Computed values

LaPd2Ti4 in Pmmn was studied in DFT-r2SCAN, where its density equals 6.71 g/cm³, its energy above competing phases equals 50 meV/atom, its cohesive energy equals 4.80 eV/atom and its states at Fermi level equals 0.99 per eV per atom.
Within DFT-r2SCAN, BiCsMoSe5 in P1 is found to have a density of 5.06 g/cm³, an energy above competing phases of 47 meV/atom and a cohesive energy of 3.36 eV/atom.
Within DFT-r2SCAN, GeNbO6Sc in P-31m is found to have a density of 5.25 g/cm³, an energy above competing phases of 117 meV/atom and a cohesive energy of 6.22 eV/atom.
CaF11In4Na15O9 in Pm was studied in DFT-r2SCAN, where its density equals 4.04 g/cm³ and its cohesive energy equals 4.09 eV/atom.